When C₆Nb₅Ta (R32) is calculated with PET-OMat-S (machine-learned potential), the volume is 13.4 Å³/atom.
When Cd₂Mg₅S₄Se₃ (R3m) is calculated with optPBE-vdW, the directional harmonic mean hole mass ⟨1/mh*⟩⁻¹ is 0.487 m0.
When Au₄Ba₃Sr (P3m1) (in the unit cell of SrCa₃Au₄) is calculated with PET-OMAD-S (machine-learned potential), the K0 is 26 GPa.
We ran r²SCAN+D4 on C₁₈H₁₄N₂S₄ (P2₁/c) (-1% (100) biaxial strain) (remark: doubtful) and found that its directional harmonic mean hole mass ⟨1/mh*⟩⁻¹ is 4.069 m0.